First-principles data

cluster of 2 Sn atoms on the 2×1-reconstructed Si(100) surface with one H adsorbed on each dimer atom, putative global minimum, unreacted with the surface | GGA-PBEsol (remark: the same calculation in r2SCAN+rVV10 missed its lab check; the intact adatom is only metastable; rests on an intact structure that is metastable against reacting with the surface; the flat form isn't level) | Eb/n relative to isolated adatoms (positive = attractive): 0.59 eV | binding energy of one atom to the rest of the adsorbed cluster, relative to an isolated adatom (positive if bound): 1.18 eV
otherwise clean (110)-oriented GaAs surface, reaction C2H5* + H* → C2H6(g) (recombinative desorption) at two bonded surface atoms (Ga-C2H5 and As-H), cell cross-section 1.35 nm² parallel to the surface | transition-state theory on HSE06-D3(BJ)//r2SCAN+rVV10 (remark: r2SCAN+rVV10 missed its lab check on barriers; a higher saddle may lie on the way) | log10 of k in 1/s for the activated step at a temperature of 400 °C: 1.7 | log10 of k in 1/s for the activated step at a temperature of 550 °C: 3.8 | log10 of k in 1/s for the activated step at a temperature of 700 °C: 5.2